{"compound": "MgO", "space_group": "Fm-3m", "system": "Ti on Mg's site next to a vacancy of Mg, charge -2, spin 1, about C2v symmetry", "method": "PBEsol on HSE06 geometries", "spin population summed over all Mg atoms [electrons]": 0.14, "spin population summed over all O atoms [electrons]": 0.30, "spin population summed over all Ti atoms [electrons]": 1.56}
{"compound": "rutile titanium dioxide", "space_group": "P4_2/mnm", "system": "V_O-Mg_Ti associate, q = -1, S = 1/2, approximately C1 symmetry", "method": "HSE06 hybrid DFT", "spin population summed over all Mg atoms [electrons]": 0.00, "spin population summed over all O atoms [electrons]": 0.05, "spin population summed over all Ti atoms [electrons]": 0.95}
{"compound": "monoclinic zirconia", "system": "Nb_Zr-Mg_Zr associate, q = -2, S = 1/2, approximately C1 symmetry", "method": "DD-PBE0 on HSE06 geometries", "spin population summed over all Mg atoms [electrons]": 0.00, "spin population summed over all Nb atoms [electrons]": 0.75, "spin population summed over all O atoms [electrons]": 0.19, "spin population summed over all Zr atoms [electrons]": 0.06}